First-principles data

- L12 NbZn3 (Pm-3m), r2SCAN structure: LAK G/A (ballistic) across (001) 0.488 ×10¹⁵ S/m², G/A (ballistic) across (110) 0.501 ×10¹⁵ S/m², G/A (ballistic) across (111) 0.473 ×10¹⁵ S/m²
- bare TiN(100), reaction MeSH → SMe* + H* (by S-H scission, with the H going to the surface's N; MeSH = methanethiol), 1.16 nm² cell: r2SCAN+rVV10 dTS(H–N) of the bond formed in the reaction 1.44 angstrom, S–H separation at the saddle point for the bond that breaks 1.54 angstrom, lower limit of the transition-state imaginary frequency 754 1/cm
- diamond cubic elemental silicon (Fd-3m, #227), interstitial Ti, charge +1, 3 unpaired electrons, no free-carrier scattering, 1e20 defects/cm³: r2SCAN + T-matrix and Boltzmann transport (remark: this method missed its lab check on dopants that give free carriers; leaves out scattering by the defect's spin or reorientation) average phonon-defect relaxation rate 1/τ at 1 THz, force-constant change only 0.021 ns⁻¹, average phonon-defect relaxation rate 1/τ at 1.5 THz, force-constant change only 0.12 ns⁻¹, average phonon-defect relaxation rate 1/τ at 2 THz, force-constant change only 0.44 ns⁻¹, average phonon-defect relaxation rate 1/τ at 3 THz, force-constant change only 4.5 ns⁻¹, average phonon-defect relaxation rate 1/τ at 4 THz, force-constant change only 52 ns⁻¹, average phonon-defect relaxation rate 1/τ at 6 THz, force-constant change only 130 ns⁻¹
- a-Al2O3 (7.2 OH/nm²), H2 adsorbed on a full inhibitor layer of chlorotrimethylsilane (bound by SiMe3Cl + H* → SiC3H9* + HCl; 2.7 per nm²), 1.11 nm² cell, gas at 10 Pa: transition-state theory on rev-vdW-DF2//r2SCAN+rVV10 (remark: r2SCAN+rVV10 missed its lab check on layers' densities and losses; one patch of a glass that a learned potential made; the slab has a lower form) log10 of the equilibrium site occupancy (fraction of sites) by the intact molecule at 250 °C, neglecting reactions -8.9
- non-crystalline SiOₓ of composition x = 1.5 (Si44O66 cell), reaction Si-Si + H2O → Si-OH + H-Si of one molecule with one Si-Si bond, mean over 2 typical bonds: r2SCAN on r2SCAN+rVV10 geometries (remark: the same calculation in r2SCAN+rVV10 missed its lab check on reaction energies; the glass is a bond-switching model; many such bonds gave no path) ΔE_rxn (vs. free molecule + empty glass, negative = favourable) -0.28 eV
- wolfram (W) (Im-3m, #229), In on a lattice site: PBEsol + defect scattering theory (remark: spin-orbit coupling would change it) residual resistivity per atomic percent in the dilute limit 8.03 μΩ cm per at.%
- an extra Al atom in amorphous Zn2SiO4, charge +1, Fermi level at mid-gap, mean over cells' lowest sites: PBEsol on r2SCAN geometries (remark: not checked against measurements; a learned potential made the glass) E_sol (ref. bulk Al) -3.87 eV, formation energy with μ_Al set to the energy of an isolated Al atom -7.68 eV
- the reaction Ru(C2H5)* + H* → Ru* + C2H6* on Ru(0001): RPBE//rev-vdW-DF2 (remark: only an estimate, as no saddle converged) transition-state energy relative to the separately adsorbed reactants 0.75 eV
- copper (Cu) (Fm-3m, #225), isolated [100] nanowire with a diameter of 0.75 nm, made, 14 atoms per repeat, 300 K, current along the wire: PBEsol on rescaled r2SCAN geometries (remark: not checked against measurements) G_ball 6.72 G₀, ballistic conductance per unit cross-sectional area 1.17 ×10¹⁵ S/m², ballistic conductance per area normalized to the bulk value 1.05, CRTA conductivity divided by the bulk value at identical τ 0.864
- amorphous In-Ga-Zn-O (In:Ga:Zn = 2:1:2), In atom (neighbours O at 2.08, 2.12, 2.14, 2.21 and 2.28 Å; nearest metal Zn at 3.05 Å; 3.85 Å from the defect) at interstitial H (charge +1; as a hydroxyl; nearest metals Ga at 2.3 Å, Zn at 2.4 Å, Ga at 2.5 Å, Ga at 2.9 Å and In at 3.3 Å): r2SCAN (remark: not checked against measurements; a learned potential made the glass; includes a lasting rearrangement of the glass; without the cell's charged background, about 0.2 eV higher per unit of positive charge; with the core hole its sign may differ) initial-state In 1s core-level shift (CLS) from the mean In binding energy in the defect-free film 0.26 eV, initial-state In 1s core-level binding energy shift relative to the same atom in the defect-free structure -0.07 eV
- reaction TiI* + H* → Ti* + HI* on Si-terminated TiSi(210) (axes b < c < a): optB88-vdW//rev-vdW-DF2 (remark: the same calculation in rev-vdW-DF2 missed its lab check; probably too high; no saddle, and the path may rise further) energy of the highest point on the proposed path relative to the reactants adsorbed separately 2.37 eV
- V_OH defect (one H inside an O vacancy) in a-In-Ga-Zn-O with In:Ga:Zn = 2:3:1, mean over 3 sites with 2 In + 2 Ga around the site: HSE06 (remark: a learned potential made the glass; not checked against measurements) vacancy-filling energy per H relative to H2 gas, with charge 0 empty and +1 filled and the Fermi energy at the conduction-band minimum (negative if favorable) -0.32 eV, vacancy-filling energy per H relative to H2 gas, with charge +2 empty and +1 filled and the Fermi energy at the conduction-band minimum (negative if favorable) -0.55 eV